Computed values

Fe4Co3Ni (P4/mmm), +1.5% uniaxial strain along [110], other dimensions held by MACE-MPA-0 (machine-learned potential) => energy relative to the unstrained cell 2.064 meV/atom, uniaxial stress, positive in tension 3.722 GPa